Simulation summary

When Au5 Y1 (F-43m) is calculated with MACE-MPA-0 (machine-learned potential), the volume is 19.9 Å³/atom.

We ran DFT-PBEsol on Sn3Ge2SiN8 (R3m) and found that its transverse speed of sound in a polycrystal is 4.525 km/s and its elastic Debye temperature is 666.3 K.

When Cd6 S1 Se2 Te3 (C2) is calculated with DFT-PBEsol, the formation energy is -0.36 eV/atom.

When GeSiO4 (Cmmm) is calculated with PET-OMAD-S (machine-learned potential), the bulk modulus is 258 GPa.